Simulation summary

At the r2SCAN level, tetragonal LaNi<sub>2</sub>GaP (space group P4/nmm) shows an atomic volume of 16 A^3/atom.

According to r2SCAN, Y5Pt4 (space group Pnma) has an atomic volume of 23 A^3/atom.

At the r2SCAN+rVV10 level, orthorhombic CsCuPaSe<sub>3</sub> (space group Cmcm) shows an atomic volume of 29 A^3/atom.

According to r2SCAN, tetragonal TiAlSb (space group I4/mmm) has an atomic volume of 19 A^3/atom.